DFT results

r²SCAN gives (110) cleavage of PbTe (space group Fm$\bar{3}$m) (cut between atomic planes 2.31 Å apart, with Pb and Te outermost on both sides) a traction at a rigid opening displacement of 1.05 Å of 4.78 GPa, a traction at a rigid opening displacement of 1.4 Å of 3.66 GPa, a traction at a rigid opening displacement of 1.9 Å of 2.27 GPa, a traction at a rigid opening displacement of 2.6 Å of 1.03 GPa and a traction at a rigid opening displacement of 3.6 Å of 0.32 GPa.